First-principles data

corundum (aluminium oxide), Hf-for-Al substitution neighboring a Zr-for-Al substitution, charge -1, spin 1/2, about C1 symmetry, nucleus: O with 3 Al at 1.83 to 2.12 Å and 1 Hf at 2.12 Å, 3.29 Å from the atom with the most spin / r²SCAN on HSE06 geometries / quadrupole coupling eQVzz/h of ¹⁷O: 2.62 MHz / net spin on the atom (in its Voronoi cell): 0.049 electrons
monoclinic hafnium dioxide, Y-for-Hf substitution neighboring an Y-for-Hf substitution, charge -1, spin 1/2, about C1 symmetry, nucleus: O with 1 Hf at 2.09 Å and 2 Y at 2.26 to 2.33 Å, with the most spin / r²SCAN on HSE06 geometries (remark: a lower, rearranged state exists) / quadrupole coupling eQVzz/h of ¹⁷O: -12.9 MHz / net spin on the atom (in its Voronoi cell): 0.707 electrons
monoclinic zirconium oxide [P2₁/c], Tc-for-Zr substitution, charge +1, spin 1, about C1 symmetry, nucleus: O with 1 Tc at 2.00 Å and 2 Zr at 2.10 to 2.11 Å, 2.0 Å from the atom with the most spin / r²SCAN on HSE06 geometries / quadrupole coupling eQVzz/h of ¹⁷O: -3.88 MHz / net spin on the atom (in its Voronoi cell): 0.038 electrons